The reaction SnH3* + H* → SnH2* + H2(g) (elimination from an adsorbed fragment; the group's H leaves with the other site's H) at neighbouring atoms of two dimers in one row (Ge-SnH3 and Ge-H) on otherwise H-passivated Ge(001)-2×1 surface (2.56 nm² surface cell) was studied in r²SCAN+rVV10, where its ZPE correction to Ea equals -0.09 eV and its ΔE_ZPE of the reaction, with the products at infinite separation equals -0.11 eV. Within r²SCAN+rVV10, the reaction Ge2H6(g) + Cl* → GeH3* + GeH3Cl(g) (exchange with a surface group; the two bonds swap partners) at a surface Sn atom next to Ge on chlorine-passivated germanium (001) surface with 2×1 periodicity (2.56 nm² surface cell) (remark: other bonds change too) is found to have a ZPE contribution to the surface reaction barrier Ea, referenced to the adsorbed reactant of -0.09 eV, a zero-point correction to ETS, with the separated reactants as the zero of energy of -0.05 eV and a ΔE_ZPE of the overall reaction, from separated reactants to separated products of 0.02 eV.